Computed values

GGA-PBEsol run on AgZnSO4F (space group C2/c, monoclinic), keeping the NaZnSO4F lattice (remark: without LO-TO splitting) finished: top optical phonon = 1088 cm⁻¹
r²SCAN run on Nb3WMo4 (space group P4/mmm, tetragonal) finished: resistivity at 300 K = 5.0 μΩ cm
LDA run on CsRbHgGeSe4 (space group I222, orthorhombic) finished: bulk modulus = 27 GPa
HSE run on TaRuPt4 (space group F-43m, cubic) finished: computed band gap = 0.00 eV
PET-OMAD-S (machine-learned potential) run on CuCd2GaSe4 (space group I-42m) finished: volume = 24.6 Å³ per atom
r2SCAN+rVV10 run on Al3N2P (space group Imm2, orthorhombic), -1.6% (001) biaxial strain finished: computed band gap = 0.00 eV
HSE run on ordered In0.5Ga0.5S0.5Te0.5 (space group Pm, monoclinic) finished: computed band gap = 1.37 eV
r²SCAN run on CaB2SiO6 (space group R-3, rhombohedral), +2% biaxial strain parallel to (11-20), zero out-of-plane strain finished: lowest optical phonon at the zone centre (negative if imaginary) = 170.7 cm⁻¹, mean electronic relative permittivity = 2.946, long-wavelength refractive index (mean over directions) = 1.716